First-principles data

Within r²SCAN, Os₅Mo₂Th₃ (P4/mmm) is found to have a calculated energy band gap of 0.0 eV.